We ran HSE06 on r²SCAN+rVV10 geometries on a free-standing (101) film of 2 cation layers cut from tetragonal (P42/nmc) Hf0.5Zr0.5O2 (indexed on a 3.6 × 3.6 × 5.2 Å cell, Hf and Zr in alternate planes, bare) (remark: not checked against measurements) and found that its surface formation energy (mean of both faces) is 1.12 J/m2, its ΔE vs. bulk monoclinic (P21/c) is 913.0 meV per cation, its parent-crystal ΔE vs. bulk monoclinic (P21/c) is 124.8 meV per cation and its absolute difference in E_vac between the top and bottom surfaces is 0.03 eV.
We ran HSE06 on an O atom (bonded to 1 H at 0.96 Å and 2 Hf at 2.05 to 2.25 Å; bonded to the added H; 0.3 Å into the monoclinic HfO2 from the interface) at an O vacancy with added 2 H (charge +2; 0.1 Å into the monoclinic HfO2 from the interface) in a stack of m-HfO2(001)/a-SiO2 heterostructure (remark: one small model of the interface) and found that its ground-state IAO charge of O is -0.75 e.
We ran TASK on an O vacancy decorated with NH near the interface of amorphous Al2O3 on amorphous InGaZnO4 (within non-crystalline InGaZnO4, 1.5 Å from interface no. 1) (remark: one site in one model; a metastable level in HSE06; the passivant doesn't stay bonded at the defect; includes a wider rearrangement of the stack; the same calculation in HSE06 missed its lab check) and found that its (+4/+3) charge transition level above the VBM of amorphous InGaZnO4 is 1.05 eV.
We ran HSE06 on r²SCAN+rVV10 geometries on polar orthorhombic (Pca21) ZrO2 with Y on 6.25% of the cation sites and Nb on 6.25% of the cation sites ((001) film, ε_xx = ε_yy = +2%, single SQS cell (Zr28Y2Nb2O64)) (remark: not checked against measurements) and found that its calculated energy gap (counting any defect levels) is 4.71 eV.
We ran ωB97X-D3(BJ) on gaseous GeMe3(OH)⁺ (doublet, cation of: hydroxytrimethylgermane) and found that its charge on the Ge atom from Hirshfeld population analysis (HPA) is 0.60 e, its least positive Hirshfeld charge on one methyl ligand is 0.09 e, its most positive net charge on a single CH3 ligand from Hirshfeld population analysis is 0.30 e, its OH group charge (Hirshfeld) is -0.07 e, its unpaired spin population on germanium from Hirshfeld analysis is 0.14 and its lowest net spin N_α − N_β on one Me ligand (Hirshfeld partitioning) is 0.05.
When iridium divacancy in Ir (Fm-3m) is calculated with PBEsol (remark: not checked against measurements), the pairing energy (2 × Ir vacancy, energy released on pairing) is 0.01 eV.
We ran rev-vdW-DF2//r²SCAN+rVV10 on the reaction O-H* + Hf(NEtMe)4 → O-Hf(NEtMe)3* + HNEtMe (first ligand exchange) on α-cristobalite SiO2(101) with single silanols (one OH per surface Si) at 4.9 per nm² (surface supercell of 1.63 nm²) (remark: not checked against measurements; other bonds change too) and found that its reaction energy from separated reactants to separated products is -2.38 eV, its energy change from separated reactants to products still adsorbed on the surface is -2.73 eV and its E_des of the gaseous product is 0.35 eV.
We ran PBEsol ΔSCF on r²SCAN geometries on a Zr vacancy paired with interstitial H in monoclinic ZrO2 (P2_1/c) (charge -3, atom: O with 3 Zr at 2.04 to 2.17 Å, 2.4 Å from the defect) (remark: such values missed their lab check) and found that its O 1s core-level shift relative to the same site in the perfect crystal is -1.17 eV and its O 1s XPS chemical shift vs. the mean of all oxygen sites in the defect-free crystal is -0.95 eV.
We ran HSE06 on wurtzite Al0.83Sc0.17N with O on 12.5% of the anion sites and compensating vacancies on 4.17% of the cation sites (stress-free, one quasi-random Al38Sc8N42O6 cell, single domain) (remark: not checked against measurements) and found that its C11 is 322 GPa, its C12 is 134 GPa, its C13 is 122 GPa, its C33 is 246 GPa and its C44 is 103 GPa.
When the gas-phase reaction BMe2(NHiPr) → BHMe2 + HN=CMe2 is calculated with ωB97M(2)//PBE0-D3(BJ) (remark: not checked against measurements), the reaction enthalpy at 298 K is 217.8 kJ mol⁻¹.
When the Σ5 (310)[001] symmetric tilt GB in CsCl-type RuAl with Mg on Ru sites (GB solute coverage = 3.55 atoms nm⁻²) is calculated with r2SCAN, the shortest Mg-Al contact is 2.57 angstrom, the shortest Mg-Ru contact is 2.59 angstrom, the minimum Mg-Mg internuclear distance is 2.98 angstrom and the Δδ_n (normal expansion, relative to clean GB) is 0.11 angstrom.
When dissociative electron attachment to gas-phase CHF2OCH3 producing CHF2O⁻ and CH3 (parent molecule: difluoromethyl methyl ether) is calculated with r²SCAN-D4//ωB97X-D3(BJ) (remark: not checked against measurements), the thermodynamic threshold (T = 0 K) is -0.08 eV.
When a single N-for-O substitution in an amorphous oxide with cation composition In:Ga:Zn = 1:1:4 (at the oxygen site with four zinc nearest neighbours at 1.94, 1.99, 2.01 and 2.02 Å prior to defect formation) is calculated with r2SCAN (remark: a learned potential made the glass; not checked against measurements, and a related check on crystals missed; one site in one model; may include the glass's own relaxation; includes a lasting rearrangement of the glass; in a larger cell the conduction band may take its electrons), the (+/−) defect level above the top of the valence band is 0.65 eV.
When the RP-type layered perovskite Sr4Ti3O10 (no external stress) is calculated with HSE06 on r²SCAN+rVV10 geometries (remark: not checked against measurements), the energy relative to 3 perovskite SrTiO3 + 1 rock-salt SrO is -260.2 meV per formula unit.
When a C atom (bonded to O and 2 C) of intact adsorbed hexafluoroacetylacetone (enol) on bare TiN(100) (coverage 0.86 per nm²) is calculated with PBEsol ΔSCF on r²SCAN+rVV10 geometries (remark: not checked against measurements; at best metastable, as a reacted form is lower), the core-level C 1s binding-energy shift (relative to C bonded to O and 2 C in gaseous Hhfac, 1.23, 1.43 and 1.54 Å from its heavy neighbours, after adding the adsorbate-free surface's work function) is -5.17 eV.
When the reaction NH3* + I* → NH2* + HI* on Si-terminated TiSi(210) (axes b < c < a) is calculated with RPBE//rev-vdW-DF2 (remark: not checked against measurements), the reaction energy with each species adsorbed separately is 1.37 eV.
When Ni13In9 (C2/m) (r2SCAN-relaxed structure, b < c < a) is calculated with HSE06, the average Fermi velocity is 4.99 ×10⁵ m/s.
We ran r²SCAN-D4/SMD//B3LYP-D4 on borosilicate glass Si-O scission by H3PO4 (aqueous, cluster model SiF3-OB(OH)2) (3 additional explicit water molecules, 1 M etchant, associative mechanism) (remark: this method missed its lab check) and found that its Gibbs free energy of the product complex relative to the separated reactants at 25 °C is 7.6 kJ mol⁻¹.
We ran rev-vdW-DF2 on the carbon-depositing step CCO* → CO* + C* on the (211) face of rhodium and found that its stretched C–C distance of the dissociating bond in the transition state is 1.90 angstrom, its abs(ν_imag) at the TS, rigid slab is 543 cm⁻¹, its net Bader charge of the adsorbate at the transition state is -0.58 e and its zero-point vibrational energy correction to the forward reaction barrier is -0.04 eV.
When a surface Ni atom (bonded to 6 Al and 4 Ni, and to Zr of the adsorbate; 0.2 Å below the adsorbate-free surface's top heavy atom) beside intact adsorbed ZrCl4 on pristine NiAl(110) (θ = 1.08 nm⁻²) is calculated with r²SCAN ΔSCF on r²SCAN+rVV10 geometries (remark: its lab check passed, but had no case like this), the nickel 2p3/2 electron binding energy below the Fermi level after calibration against a single experimental peak is 853.53 eV, the ΔE_B(Ni 2p3/2) relative to the substrate line is 0.66 eV, the initial-state Ni 2p3/2 chemical shift referenced to the substrate signal is 0.69 eV and the Ni 2p3/2 final-state shift vs. the substrate line is -0.03 eV.
We ran LDA on polar orthorhombic (Pca21) Hf0.5Zr0.5O2 with Ga on 6.25% of the cation sites, Sc on 6.25% of the cation sites and compensating vacancies on 3.12% of the O sites (stress-free, one quasi-random Hf14Zr14Ga2Sc2O62 cell, uniform polarization reversal with the polar and spacer layers swapping roles) (remark: not checked against measurements; a more distorted form of the stress-free polar phase is lower) and found that its transition-state energy for polarization switching, relative to the initial polar state is 48.1 meV per formula unit, its total energy change on polarization reversal with the dopant configuration frozen is 39.0 meV per formula unit and its switched charge density along c divided by two (P_s) is 45.2 μC/cm².
We ran rev-vdW-DF2//r²SCAN+rVV10 on the reaction AsH3(g) + H* → AsH2* + H2(g) (exchange with a surface group; the two bonds swap partners) at a surface Ge atom on Ge(111)-H surface (surface supercell of 1.25 nm²) (remark: not checked against measurements) and found that its activation barrier relative to the adsorbed state is 1.53 eV, its saddle-point energy relative to the separated reactants is 1.40 eV, its reverse barrier from the adsorbed products is 2.01 eV and its overall energy barrier including desorption (largest rise from any state to a later one) is 1.53 eV.
When O substituting for N in β-Si3N4 (nitrogen site having 3 silicon neighbours, mean distance 1.74 Å, excess of spin-up over spin-down worth 1 μB at charge -2 and 0 μB at charge -3, charge -2 relaxed to a metastable form) is calculated with HSE06 (remark: it has rearranged away from the named sites; one charge is never the lowest (negative U); from an extrapolated curve; such barriers missed their lab check, and real ones can be far lower), the classical barrier to hole trapping by the defect in charge state -3, from configuration-coordinate curves is 2.35 eV.
When the reaction Ga* + TaF5(g) → [1 Ta in Ga's place, with 2 F adsorbed]* + GaF3(g) at a top Ga atom (originally bonded to 3 O) on clean β-Ga2O3(010) (cell area 1.37 nm²) is calculated with HSE06-D3(BJ)//r²SCAN+rVV10 (remark: not checked against measurements; the surface is metastable, as it has a lower form), the ΔE_rxn of the conversion is -1.88 eV.
We ran transition-state theory on r²SCAN+rVV10 on the reaction HfCl4 → HfCl3* + Cl* on OH-terminated amorphous Ta2O5 (4.7 OH nm⁻²) (1.27 nm² surface unit cell, gas-phase pressure of 10 Pa) (remark: this method missed its lab check on sticking probabilities; an unconfirmed saddle; one patch of a glass that a learned potential made; the product can fall back, so it assumes a further step that takes 1 s; the slab has a lower form; with estimated vibrations) and found that its log10 of the site-normalised net rate (s⁻¹) at 150 °C, parallel reactions not considered is -1.0, its log10 of the site-normalised net rate (s⁻¹) at 250 °C, parallel reactions not considered is -1.0, its log10 of the site-normalised net rate (s⁻¹) at 350 °C, parallel reactions not considered is -1.0 and its log10 of the site-normalised net rate (s⁻¹) at 450 °C, parallel reactions not considered is -1.1.
When a Cl atom (bonded to 3 Ta of the surface; Cl-surface Ta 2.52 to 2.63 Å; one of 2 alike) of reacted AlCl3 (split into Al (on Ta) and 3 × Cl (on Ta)) on bare Ta(110) (coverage 0.81 per nm²) is calculated with r²SCAN on r²SCAN+rVV10 geometries (remark: other products may be lower), the atoms-in-molecules (AIM) charge on Cl in the ground state is -0.72 e, the QTAIM charge of Cl in the presence of the core hole, including the hole's charge is -0.16 e and the Bader electrons gained by the adsorbate upon core-hole creation (overestimates the charge transfer) is 0.52.
When Mn occupying Ru sites at the coincidence-lattice interface of RuAl(110) against N-terminated TiN(111) (area per solute 1.64 nm², supercell with 13:21 surface cells, rotation angle 11.3°, in-plane strains in TiN of 1.7% and -1.2%) is calculated with RPBE (remark: the same calculation in r2SCAN missed its lab check; an idealized interface, with no sites tried inside the TiN), the solute-induced change in the work of separation per solute atom in the Rice-Wang model, solute on the TiN side after fracture (negative = embrittling) is 0.18 eV.
We ran PBEsol (partly with r²SCAN force constants) + T-matrix and Boltzmann transport on Se substituting for O in rock salt MgO (neutral charge state, defect density 1×10²⁰ cm⁻³) (remark: the same calculation in r2SCAN missed its lab check) and found that its mean inverse phonon lifetime at 2 THz from defect-induced force-constant changes alone is 0.26 ns⁻¹, its mean inverse phonon lifetime at 3 THz from defect-induced force-constant changes alone is 1.8 ns⁻¹, its mean inverse phonon lifetime at 4 THz from defect-induced force-constant changes alone is 8.7 ns⁻¹, its mean inverse phonon lifetime at 6 THz from defect-induced force-constant changes alone is 210 ns⁻¹, its mean inverse phonon lifetime at 8 THz from defect-induced force-constant changes alone is 180 ns⁻¹ and its mean inverse phonon lifetime at 12 THz from defect-induced force-constant changes alone is 240 ns⁻¹.
When H_i in amorphous InGaZnO4 generated with a cooling rate of 3 K/ps (N = 168 atoms, sample 6) is calculated with HSE06 (relaxed in HSE06) + transition-state theory with r²SCAN prefactors (remark: a learned potential made the glass; the activation energy is too high, to judge by measurements), the activation energy for defect diffusion (charge +1, 100–400 °C) is 1.55 eV and the log10 of the frequency factor D_0 for diffusion in cm²/s, charge +1, 100–400 °C is -0.6.
When an Al atom (bonded to 4 O at 1.73 to 1.81 Å; 3.1 Å from the defect's centre; 0.9 Å into the amorphous InGaZn4O7 from the interface) at an O vacancy with added 2 H (charge +4; 1.6 Å into the amorphous Al2O3 from the interface) in a stack of a-Al2O3/a-InGaZn4O7 stack is calculated with HSE06 ΔSCF (remark: atoms' shifts narrowly missed their lab check; one small model of the interface; includes a wider rearrangement of the stack; atoms move off their sites; the passivant doesn't stay bonded at the defect; the frozen core made Al's shifts 12% off in test molecules), the Al 2p core-level shift relative to the same atom in the defect-free structure is 1.04 eV.
When F atom loss on electron ionization of gas-phase GeH2F (giving the loosely bound complex GeH2⁺ and 2e⁻) is calculated with CCSD(T)//ωB97X-D3(BJ) (remark: not checked against measurements), the thermodynamic threshold (T = 0 K) is 13.08 eV.
When a Hf0.5Zr0.5O2/SiO2/Si(001) stack (interface 3, the second interface of SiO2 with Hf0.5Zr0.5O2) is calculated with TASK (remark: one small model of the interface; the same calculation in HSE06 missed its lab check), the valence band offset, E_V(a-SiO2) − E_V(a-Hf0.5Zr0.5O2) is -0.58 eV and the conduction band offset (CBO) of amorphous Hf0.5Zr0.5O2 relative to amorphous SiO2, positive if the Hf0.5Zr0.5O2 CBM is higher is -2.92 eV.